r2SCAN gives Pt5Zn3 (Cmmm) (+1% uniaxial strain along [001]) a longest distance from Pt to its first shell of neighbours of 2.840 Å and a mean transverse strain of -0.391 %.
r2SCAN+rVV10 gives triclinic C10H14O4Pt (P-1, no. 2) (under biaxial strain of +0.5% in the (001) plane) a longest distance from Pt to its first shell of neighbours of 1.987 Å and a strain normal to the (001) plane of -0.329 %.
r2SCAN gives alpha-NbPt3 (under biaxial strain of -0.5% in the (100) plane) a longest distance from Pt to its first shell of neighbours of 2.833 Å and a strain normal to the (100) plane of 0.430 %.
r2SCAN gives monoclinic IrPt2PdSi4 (Pm, no. 6) (under biaxial strain of +1% in the (010) plane) a longest distance from Pt to its first shell of neighbours of 2.972 Å and a strain normal to the (010) plane of -1.196 %.
PBEsol predicts that MnFePtNi (Pmmm) (+0.75% biaxial strain in the (001) plane) has a longest distance from Pt to its first shell of neighbours of 2.601 Å and a strain normal to the (001) plane of -0.760 %.
r2SCAN gives orthorhombic Ti2Pt3 (Cmcm, no. 63) (uniaxial strain ∥ [001]: +2.4%) a longest distance from Pt to its first shell of neighbours of 3.143 Å and a mean transverse strain of -0.624 %.
PBEsol gives orthorhombic Fe2Mn3Pt2Ni (Pmm2, no. 25) a longest distance from Pt to its first shell of neighbours of 2.995 Å.
r2SCAN predicts that PtCuAl (Imma) (at 2.5 GPa) has a longest distance from Pt to its first shell of neighbours of 3.047 Å and a change in volume of -1.346 %.